When ordered Hg₀.₄Zn₀.₆S₀.₄Te₀.₆ (010) (Imm2, no. 44) (8.5 Å thick layer) is calculated with HSE, the electron affinity (EA) is 3.85 eV. When scheelite-type caesium pertechnetate (001) (13.9 Å thick layer) is calculated with HSE, the electron affinity (EA) is 3.21 eV. When a free-standing 2D crystal of HfPtSe₂Te₂ is calculated with HSE03 (remark: doubtful), the electron affinity (EA) is 4.60 eV. When a free-standing 2D crystal of MoTlOI₄ (C2, no. 5) (2-layer) is calculated with r²SCAN (remark: not the ground state), the electron affinity (EA) is 5.16 eV. When a (100)-oriented surface of CsLiCdTe₂ (cesium lithium cadmium telluride) (I4̄m2, no. 119) (4.6 Å thick layer) is calculated with r²SCAN, the electron affinity (EA) is 2.35 eV. We ran GGA-PBEsol on a (100)-oriented surface of Cs₂MgBr₄ (cesium magnesium bromide) (I4/mmm, no. 139) (5.4 Å thick layer) and found that its electron affinity (EA) is 1.83 eV. When the (001) surface of Ba2Ag2S2Se (C2/m) (5.9 Å film) is calculated with r2SCAN+SOC, the electron affinity (EA) is 2.38 eV. We ran r²SCAN on ordered Sn₀.₈Ge₀.₂Te (110) (I4, no. 79) (13.9 Å thick layer) and found that its electron affinity (EA) is 3.55 eV. When the (100) surface of Sn3Ge2Si (I-4m2) (4.3 Å film, hydrogen-capped) is calculated with HSE, the electron affinity (EA) is 2.98 eV. We ran SCAN on hexagonal YH₃O₃ (101̄0) (10.8 Å thick layer) and found that its electron affinity (EA) is 1.53 eV. We ran HSE on a (100)-oriented surface of K₂AgVSe₄ (potassium silver vanadium selenide) (Fddd, no. 70) (7.3 Å thick layer) (remark: doubtful) and found that its electron affinity (EA) is 4.34 eV. We ran HISS+SOC on a (110)-oriented surface of MgCu₂SnSe₄ (magnesium copper tin selenide) (Pmn2₁, no. 31) (10.6 Å thick layer) and found that its electron affinity (EA) is 3.84 eV. We ran r2SCAN+rVV10 on Cu₂GeSSe₂ (100) (Cmc2₁, no. 36) (17.3 Å thick layer) and found that its electron affinity (EA) is 4.35 eV. When Br substituting for I in a sheet of AcPtI (5.56% Br) is calculated with r²SCAN, the electron affinity (EA) is 3.93 eV. We ran r²SCAN on ordered In₀.₂₅Al₀.₇₅P₀.₅As₀.₅ (010) (Cm, no. 8) (4.0 Å thick layer) and found that its electron affinity (EA) is 3.60 eV. When a (001)-oriented slab of RbNaMgO₂ (rubidium sodium magnesium oxide) (~9 Å thick, indexed on the ordered crystal's axes) is calculated with HSE, the electron affinity (EA) is 1.36 eV. We ran HSE on the (100) surface of BaAl2Te4 (P4/nbm) (12.7 Å film) and found that its electron affinity (EA) is 3.35 eV. When ordered PbS₀.₅Se₀.₂₅Te₀.₂₅ (101̄0) (R3̄m, no. 166) (5.0 Å thick layer) is calculated with HSE12, the electron affinity (EA) is 3.66 eV. We ran PBEsol+U on a (001)-oriented surface of Y₂NiF₈ (yttrium nickel fluoride) (C2/m, no. 12) (8.6 Å thick layer) and found that its electron affinity (EA) is 2.54 eV. We ran HSEsol on the (010) surface of SiSn (Pnnm) (12.7 Å film, hydrogen-capped) and found that its electron affinity (EA) is 3.35 eV. When the (010) surface of HgZn2Te3 (Cc) (6.6 Å film) is calculated with HSE, the electron affinity (EA) is 3.50 eV. We ran r2SCAN+D4 on ordered ZnSe₀.₅Te₀.₅ (010) (Cm, no. 8) (4.1 Å thick layer) and found that its electron affinity (EA) is 2.97 eV. We ran r²SCAN on nickel tungsten oxide (010) (P2₁/c, no. 14) (4.7 Å thick layer) and found that its electron affinity (EA) is 5.61 eV. When a (0001)-oriented surface of Sr₃RhN₃ (strontium rhodium nitride) (P6₃/m, no. 176) (10.5 Å thick layer) is calculated with HSE (remark: doubtful), the electron affinity (EA) is 2.78 eV. When K₂PbSeTe (010) (P2₁/m, no. 11) (11.3 Å thick layer) is calculated with HSEsol, the electron affinity (EA) is 2.47 eV. When LaPtSbO₆ (112̄0) (P312, no. 149) (10.5 Å thick layer) is calculated with GGA-PBEsol, the electron affinity (EA) is 5.25 eV. We ran rVV10 on a sheet of Re2SSe3 (P-1) (1 layer) and found that its electron affinity (EA) is 4.20 eV. When a (010)-oriented surface of Ca₂PbSnO₆ (calcium lead tin oxide) (P2₁/c, no. 14) (11.6 Å thick layer) is calculated with HSEsol, the electron affinity (EA) is 4.94 eV. We ran GGA-PBEsol on the (10-10) surface of Cd6SSe5 (P31m) (12.8 Å film) and found that its electron affinity (EA) is 4.48 eV. We ran r2SCAN+D3(BJ) on a free-standing 2D crystal of Bi₂Sb₄SeTe₈ (C2/m, no. 12) (1 layer thick) and found that its electron affinity (EA) is 4.26 eV. When MgHN (110) (Ama2, no. 40) (3.5 Å thick layer) is calculated with GGA-PBEsol, the electron affinity (EA) is 2.51 eV. We ran r2SCAN+rVV10 on CsK₂At₃ (101̄0) (P3̄m1, no. 164) (4.5 Å thick layer) and found that its electron affinity (EA) is 2.03 eV.